{"formula": "solution reaction H2O + Si(OH)3(OP(O)(OH)2) → H3PO4 + Si(OH)4 (solvent: water)", "case": "undissociated species, c = 1 mol/L, pure H2O as implicit solvent only", "xc": "ωB97M-V/C-PCM//B3LYP-D4", "remark": "checked against only a few measurements", "free energy of reaction ΔGr (T = 25 °C) [kJ mol⁻¹]": -5.6}
{"formula": "solution reaction HCl + Si(OH)3(OSiF(OH)2) → SiFCl(OH)2 + Si(OH)4 (solvent: water)", "case": "undissociated species, c = 1 mol/L, pure H2O as implicit solvent only", "xc": "ωB97M-V/SMD//B3LYP-D4", "remark": "checked against only a few measurements", "free energy of reaction ΔGr (T = 25 °C) [kJ mol⁻¹]": 18.6, "ΔE_elec of reaction [kJ mol⁻¹]": 21.7}
{"formula": "solution reaction NH3 + Hf(OH)3(OHf(OH)3) → Hf(OH)3(NH2) + Hf(OH)4 (solvent: water)", "case": "undissociated species, c = 1 mol/L, pure H2O as implicit solvent only", "xc": "ωB97M-V/SMD//B3LYP-D4", "remark": "checked against only a few measurements", "free energy of reaction ΔGr (T = 25 °C) [kJ mol⁻¹]": 86.0, "ΔE_elec of reaction [kJ mol⁻¹]": 91.9}
{"formula": "the aqueous reaction HF + V(O)(OH)2(OV(O)(OH)2) → V(O)F(OH)2 + V(O)(OH)3", "case": "undissociated molecules at 1 mol/L in pure water, no explicit solvent", "xc": "PBE0-D3(BJ)/SMD//B3LYP-D4", "remark": "checked against only a few measurements; the continuum hydrates HF too weakly", "free energy of reaction ΔGr (T = 25 °C) [kJ mol⁻¹]": -17.9}
{"formula": "the aqueous reaction H2O + [Si(OH)3(BH3)]⁻ → Si(OH)4 + [BH4]⁻", "case": "undissociated molecules at 1 mol/L in pure water, no explicit solvent", "xc": "ωB97M-V/C-PCM//B3LYP-D4", "remark": "checked against only a few measurements", "free energy of reaction ΔGr (T = 25 °C) [kJ mol⁻¹]": -110.5}
{"formula": "solution reaction HBr + Ti(OH)3(OTi(OH)3) → TiBr(OH)3 + Ti(OH)4 (solvent: water)", "case": "undissociated species, c = 1 mol/L, pure H2O as implicit solvent only", "xc": "DLPNO-CCSD(T)/CBS//B3LYP-D4 plus ωB97M-V/SMD solvation", "remark": "checked against only a few measurements", "free energy of reaction ΔGr (T = 25 °C) [kJ mol⁻¹]": -18.9}
{"formula": "the aqueous reaction H13FSi9 (SMILES F[Si]12[SiH2][SiH]3[SiH2][SiH]([SiH2][SiH]1[SiH2]3)[SiH2]2) + H2O → H15FOSi9 (SMILES O[Si]1(F)[SiH2][SiH]2[SiH2][SiH2][SiH2][SiH]([SiH2]2)[SiH2]1)", "case": "undissociated molecules at 1 mol/L in pure water, no explicit solvent", "xc": "ωB97M-V/SMD//B3LYP-D4", "remark": "checked against only a few measurements", "free energy of reaction ΔGr (T = 25 °C) [kJ mol⁻¹]": -76.3, "ΔE_elec of reaction [kJ mol⁻¹]": -99.4}
{"formula": "aqueous-phase reaction between Br2 and InCl2(AsH2)(H2O) forming AsH2Br and InBrCl2(H2O)", "case": "undissociated species, c = 1 mol/L, pure H2O as implicit solvent only", "xc": "LC-ωPBE-D3(BJ)/SMD//B3LYP-D4", "remark": "checked against only a few measurements", "free energy of reaction ΔGr (T = 25 °C) [kJ mol⁻¹]": -194.2}
{"formula": "aqueous-phase reaction with reactants H3PO4 + Hf(OH)3(OHf(OH)3) and products P(O)(OH)2(OHf(OH)3) + Hf(OH)4", "case": "undissociated species, c = 1 mol/L, pure H2O as implicit solvent only", "xc": "ωB97M-V/SMD//B3LYP-D4", "remark": "checked against only a few measurements", "free energy of reaction ΔGr (T = 25 °C) [kJ mol⁻¹]": -20.6, "ΔE_elec of reaction [kJ mol⁻¹]": -15.7}
{"formula": "aqueous-phase reaction between H2O2 and SiHF2(OH) forming H2O and SiF2(OH)2", "case": "undissociated species, c = 1 mol/L, pure H2O as implicit solvent only", "xc": "PBE0-D3(BJ)/SMD//B3LYP-D4", "remark": "checked against only a few measurements", "free energy of reaction ΔGr (T = 25 °C) [kJ mol⁻¹]": -438.2}
{"formula": "the aqueous reaction Si(OH)(NH2)2(NHSiH3) + H2SO4 → SiH3(NH2) + Si(OH)(NH2)2(OS(O)2(OH))", "case": "undissociated molecules at 1 mol/L in pure water, no explicit solvent", "xc": "ωB97M-V/C-PCM//B3LYP-D4", "remark": "checked against only a few measurements", "free energy of reaction ΔGr (T = 25 °C) [kJ mol⁻¹]": -93.9}
{"formula": "aqueous-phase reaction between HOCl and SiH(SiH3)3 forming HCl and SiH(SiH3)2(OSiH3)", "case": "undissociated species, c = 1 mol/L, pure H2O as implicit solvent only", "xc": "PBE0-D3(BJ)/SMD//B3LYP-D4", "remark": "checked against only a few measurements", "free energy of reaction ΔGr (T = 25 °C) [kJ mol⁻¹]": -368.1}
{"formula": "aqueous-phase reaction between HF and SiCl(OSiH3)3 forming SiFCl(OSiH3)2 and SiH3(OH)", "case": "undissociated species, c = 1 mol/L, pure H2O as implicit solvent only", "xc": "PBE0-D3(BJ)/SMD//B3LYP-D4", "remark": "checked against only a few measurements; the continuum hydrates HF too weakly", "free energy of reaction ΔGr (T = 25 °C) [kJ mol⁻¹]": -17.1}
{"formula": "the aqueous reaction H3PO4 + Si(OH)3(OGe(OH)3) → Si(OH)3(OP(O)(OH)2) + Ge(OH)4", "case": "undissociated molecules at 1 mol/L in pure water, no explicit solvent", "xc": "ωB97M-V/SMD//B3LYP-D4", "remark": "checked against only a few measurements", "free energy of reaction ΔGr (T = 25 °C) [kJ mol⁻¹]": 2.8, "ΔE_elec of reaction [kJ mol⁻¹]": 4.0}
{"formula": "reaction of [GeF5]⁻ with H2O in water to give [GeF4(OH)]⁻ and HF", "case": "undissociated species, c = 1 mol/L, pure H2O as implicit solvent only", "xc": "ωB97M-V/SMD//B3LYP-D4", "remark": "checked against only a few measurements; the continuum hydrates HF too weakly", "free energy of reaction ΔGr (T = 25 °C) [kJ mol⁻¹]": 22.4, "ΔE_elec of reaction [kJ mol⁻¹]": 29.1}
{"formula": "aqueous-phase reaction between HBr and GaCl2(NH2)(H2O) forming NH3 and GaBrCl2(H2O)", "case": "undissociated species, c = 1 mol/L, pure H2O as implicit solvent only", "xc": "ωB97M-V/C-PCM//B3LYP-D4", "remark": "checked against only a few measurements", "free energy of reaction ΔGr (T = 25 °C) [kJ mol⁻¹]": -8.2}
{"formula": "the aqueous reaction H2O2 + Ti(OH)3(NHTi(OH)3) → Ti(OH)3(OOH) + Ti(OH)3(NH2)", "case": "undissociated molecules at 1 mol/L in pure water, no explicit solvent", "xc": "DLPNO-CCSD(T)/CBS//B3LYP-D4 plus ωB97M-V/SMD solvation", "remark": "checked against only a few measurements", "free energy of reaction ΔGr (T = 25 °C) [kJ mol⁻¹]": -76.2}
{"formula": "aqueous-phase reaction between Si(OH)2(CH3)(OSiH3) and H2O forming Si(OH)3(CH3) and SiH3(OH)", "case": "undissociated species, c = 1 mol/L, pure H2O as implicit solvent only", "xc": "LC-ωPBE-D3(BJ)/SMD//B3LYP-D4", "remark": "checked against only a few measurements", "free energy of reaction ΔGr (T = 25 °C) [kJ mol⁻¹]": 6.6}
{"formula": "the aqueous reaction H3PO4 + In(OH)2(SbH2)(H2O) → P(O)(OH)2(OIn(OH)2(H2O)) + SbH3", "case": "undissociated molecules at 1 mol/L in pure water, no explicit solvent", "xc": "PBE0-D3(BJ)/SMD//B3LYP-D4", "remark": "checked against only a few measurements", "free energy of reaction ΔGr (T = 25 °C) [kJ mol⁻¹]": 19.9}
{"formula": "the aqueous reaction H2O + Si(GeH3)2(OSiH3)2 → Si(OH)(GeH3)(OSiH3)2 + GeH4", "case": "undissociated molecules at 1 mol/L in pure water, no explicit solvent", "xc": "ωB97M-V/SMD//B3LYP-D4", "remark": "checked against only a few measurements", "free energy of reaction ΔGr (T = 25 °C) [kJ mol⁻¹]": -111.1, "ΔE_elec of reaction [kJ mol⁻¹]": -94.6}
{"formula": "the aqueous reaction H2O2 + H16Si10 (SMILES [SiH2]1[SiH]2[SiH2][SiH]3[SiH2][SiH]1[SiH2][SiH]([SiH2]2)[SiH2]3) → H2O + H16OSi10 (SMILES O[SiH]1[SiH]2[SiH2][SiH]3[SiH2][SiH]([SiH2]2)[SiH2][SiH]1[SiH2]3)", "case": "undissociated molecules at 1 mol/L in pure water, no explicit solvent", "xc": "LC-ωPBE-D3(BJ)/SMD//B3LYP-D4", "remark": "checked against only a few measurements", "free energy of reaction ΔGr (T = 25 °C) [kJ mol⁻¹]": -402.0}
{"formula": "aqueous-phase reaction between NH2OH and Si(OH)3(NHSiH3) forming Si(OH)3(ONH2) and SiH3(NH2)", "case": "undissociated species, c = 1 mol/L, pure H2O as implicit solvent only", "xc": "ωB97M-V/C-PCM//B3LYP-D4", "remark": "checked against only a few measurements", "free energy of reaction ΔGr (T = 25 °C) [kJ mol⁻¹]": -24.6}
{"formula": "the aqueous reaction HF + SiF2(OH)(OSiH3) → SiH3(OH) + SiF3(OH)", "case": "undissociated molecules at 1 mol/L in pure water, no explicit solvent", "xc": "LC-ωPBE-D3(BJ)/SMD//B3LYP-D4", "remark": "checked against only a few measurements; the continuum hydrates HF too weakly", "free energy of reaction ΔGr (T = 25 °C) [kJ mol⁻¹]": -14.8}
{"formula": "aqueous-phase reaction between SiH(OH)(CH3)(SiH3) and H2O2 forming Si(OH)2(CH3)(SiH3) and H2O", "case": "undissociated species, c = 1 mol/L, pure H2O as implicit solvent only", "xc": "DLPNO-CCSD(T)/CBS//B3LYP-D4 plus ωB97M-V/SMD solvation", "remark": "checked against only a few measurements", "free energy of reaction ΔGr (T = 25 °C) [kJ mol⁻¹]": -452.4}
{"formula": "aqueous-phase reaction between H2O2 and SiH2(OH)(SbH2) forming H2O and SiH2(OH)(OSbH2)", "case": "undissociated species, c = 1 mol/L, pure H2O as implicit solvent only", "xc": "PBE0-D3(BJ)/SMD//B3LYP-D4", "remark": "checked against only a few measurements", "free energy of reaction ΔGr (T = 25 °C) [kJ mol⁻¹]": -401.0}
{"formula": "aqueous reaction Si(NH2)3(N(SiH3)2) + H3PO4 → Si(NH2)3(OP(O)(OH)2) + SiH3(NHSiH3)", "case": "undissociated species, c = 1 mol/L, pure H2O as implicit solvent only", "xc": "DLPNO-CCSD(T)/CBS//B3LYP-D4 plus ωB97M-V/SMD solvation", "remark": "checked against only a few measurements", "free energy of reaction ΔGr (T = 25 °C) [kJ mol⁻¹]": -74.6}
{"formula": "aqueous-phase reaction between H2O2 and GaCl2(PH2)(H2O) forming H2O and GaCl2(OPH2)(H2O)", "case": "undissociated species, c = 1 mol/L, pure H2O as implicit solvent only", "xc": "r2SCAN-D4/SMD//B3LYP-D4", "remark": "checked against only a few measurements", "free energy of reaction ΔGr (T = 25 °C) [kJ mol⁻¹]": -318.0}
{"formula": "formation of Si(OH)3(OP(O)(OH)2) and Hf(OH)4 from Si(OH)3(OHf(OH)3) and H3PO4 in water", "case": "undissociated species, c = 1 mol/L, pure H2O as implicit solvent only", "xc": "r2SCAN-D4/SMD//B3LYP-D4", "remark": "checked against only a few measurements", "free energy of reaction ΔGr (T = 25 °C) [kJ mol⁻¹]": 21.6}
{"formula": "aqueous-phase reaction between HF and GaCl2(NH2)(H2O) forming NH3 and GaFCl2(H2O)", "case": "undissociated species, c = 1 mol/L, pure H2O as implicit solvent only", "xc": "DLPNO-CCSD(T)/CBS//B3LYP-D4 plus ωB97M-V/SMD solvation", "remark": "checked against only a few measurements; the continuum hydrates HF too weakly", "free energy of reaction ΔGr (T = 25 °C) [kJ mol⁻¹]": 20.2}
{"formula": "aqueous-phase reaction between H2O2 and Si(OH)2(OSiH3)2 forming Si(OH)2(OOH)(OSiH3) and SiH3(OH)", "case": "undissociated species, c = 1 mol/L, pure H2O as implicit solvent only", "xc": "ωB97M-V/C-PCM//B3LYP-D4", "remark": "checked against only a few measurements", "free energy of reaction ΔGr (T = 25 °C) [kJ mol⁻¹]": 30.8}
{"formula": "aqueous-phase reaction between CH3C(O)OOH and Ge(SiH3)3(SiH2OH) forming CH3COOH and Ge(SiH3)3(OSiH2OH)", "case": "undissociated species, c = 1 mol/L, pure H2O as implicit solvent only", "xc": "LC-ωPBE-D3(BJ)/SMD//B3LYP-D4", "remark": "checked against only a few measurements", "free energy of reaction ΔGr (T = 25 °C) [kJ mol⁻¹]": -428.4}
{"formula": "Si(NH2)3(N(CH3)(SiH3)) + HF → SiH3(NHCH3) + SiF(NH2)3 (in water)", "case": "undissociated species, c = 1 mol/L, pure H2O as implicit solvent only", "xc": "ωB97M-V/C-PCM//B3LYP-D4", "remark": "checked against only a few measurements", "free energy of reaction ΔGr (T = 25 °C) [kJ mol⁻¹]": -93.7}